| compound | space group | functional | spectral width of the hyperbolic regime [eV] | average interband dielectric loss factor ε″ over the 800–2500 nm band |
|---|---|---|---|---|
| AsP2S3Th6 | No. 12 | DFT-r2SCAN | 0.00 | 25 |
| La2PtRh3Si4 | No. 115 | DFT-r2SCAN | 0.00 | 38 |
| AlAu4Y2 | No. 166 | DFT-r2SCAN | 0.00 | 40 |
| PtZn2 | No. 63 | DFT-r2SCAN | 0.00 | 37 |
| Ti2PtAu | P4/mmm | DFT-r2SCAN | 0.00 | 35 |
| Ag2Al2CaMg | No. 164 | DFT-r2SCAN | 0.47 | 21 |
| MoRh5Zr6 | No. 65 | DFT-r2SCAN | 0.00 | 38 |
| AgGeLi2 | No. 166 | DFT-r2SCAN | 0.25 | 26 |
| La4Sc | No. 139 | DFT-r2SCAN | 0.00 | 44 |
| InMg2 | No. 71 | DFT-r2SCAN | 0.00 | 43 |
| YMg2 | Pnma | DFT-r2SCAN | 0.00 | 35 |
| Ag2Pd7Y3 | No. 166 | DFT-r2SCAN | 0.00 | 48 |
| CoIrNi | No. 44 | DFT-r2SCAN | 0.00 | 65 |
| InNRhSr2 | No. 123 | DFT-r2SCAN | 0.00 | 25 |
| CuNi5Zn3 | No. 189 | DFT-r2SCAN | 0.00 | 36 |
| InN2SbZr4 | No. 187 | DFT-r2SCAN | 0.00 | 33 |
| Y3Mg2Pt3 | P63/mcm | DFT-r2SCAN | 0.00 | 44 |
| BaSrZn10 | No. 47 | DFT-r2SCAN | 0.00 | 36 |
| Ba3ScTa2O9 | P-3m1 | DFT-r2SCAN | 0.00 | 0.17 |
| In4MgNi | No. 63 | DFT-r2SCAN | 0.00 | 63 |
| Ge2PtRh3 | No. 26 | DFT-r2SCAN | 0.00 | 43 |
| La4SeS3 | Cmmm | r2SCAN+rVV10 | 0.00 | 13 |
| Mg2Rh3Sc | No. 164 | DFT-r2SCAN | 0.00 | 24 |
| BaPd6Sn4 | No. 187 | DFT-r2SCAN | 0.00 | 42 |
| Hf6Rh5Ir | Immm | DFT-r2SCAN | 0.00 | 29 |
| La3Sc2Se7 | No. 12 | r2SCAN+rVV10 | 0.41 | 3.6 |
| NNiZr3 | No. 63 | DFT-r2SCAN | 0.00 | 33 |
| Ba2Ge3Zn6 | No. 189 | DFT-r2SCAN | 0.16 | 16 |
| CuFeZn2 | No. 166 | DFT-r2SCAN | 0.00 | 55 |
| HgIr2O6Pd | No. 65 | DFT-r2SCAN | 0.04 | 9.8 |
| BaCu2Pt | No. 160 | DFT-r2SCAN | 0.00 | 19 |
| Ga6LaPd4 | No. 187 | DFT-r2SCAN | 0.00 | 53 |